monoclinic SnGeSb₄Se₈ (C2/m), nanosheet, 2 layers by PET-MAD-S 1.6 (machine-learned potential) (remark: doubtful: it includes the strain energy of another functional's geometry) → cleaving energy 0.08 J/m^2
SnBiSbTe4 (R-3m), sheet, 1 layer by r²SCAN+rVV10 → cleaving energy 0.30 J/m^2
monoclinic aluminum monoselenide (AlSe) (C2/m), nanosheet, 2 layers by CHGNet 0.3.0+D3(BJ) (machine-learned potential) → cleaving energy 0.60 J/m^2
In4Se3S (C2/m), sheet, 1 layer by r²SCAN+D3(BJ) → cleaving energy 0.25 J/m^2